1. tetragonal TlInSe₂: an optimally tuned hybrid with spin-orbit coupling calculated band gap 1.06 eV [observed: band gap = 1.22 eV (single crystal, 300 K, indirect)]
2. Cu₂ZrO₄ [P1̄]: r2SCAN calculated band gap 0.73 eV
3. BaNdCo₂ [R3m]: r2SCAN (remark: 4f levels left out) calculated band gap 0.00 eV
4. AgAuO₂H₂ [P1]: r²SCAN+rVV10 calculated band gap 0.00 eV
5. Mg4Si2O7(OH)2·H2O [Cm]: r²SCAN+rVV10 calculated band gap 4.95 eV
6. Cr₃OsO₆F₂ [Immm]: HSE06 calculated band gap 1.34 eV
7. CdFe₂Te₄ [I4̄2m]: HSE06 calculated band gap 1.04 eV
8. Fe₂Ti₂O₇ [Cm]: r²SCAN+U calculated band gap 2.20 eV [observed: Fe2Ti2O7 (phase not stated): optical gap = 2.5 eV]
9. HgCd₂TeSe₂ [Imm2]: HSE06 with spin-orbit coupling calculated band gap 0.61 eV
10. Re₃C [P6₃/mmc]: r2SCAN calculated band gap 0.00 eV
11. Zn₁₀Fe₃P₁₁S₃₆ [P1]: HSE06 calculated band gap 1.40 eV
12. Ga3Br5 [Pmmn]: r²SCAN+rVV10 calculated band gap 2.26 eV